{"compound": "hafnium diboride", "space_group": "No. 191", "system": "interstitial Ag atom (Ag_i)", "method": "RPBE on r2SCAN geometries", "remark": "not checked against measurements; may not be converged with the cell's size; it pushes an atom of B off its site", "solution energy of Ag relative to bulk Ag [eV]": 10.36}